First-principles data

SbSe2 (space group Pa-3, no. 205) was studied in r2SCAN+D3(BJ), where its enthalpy of formation equals -0.01 eV per atom.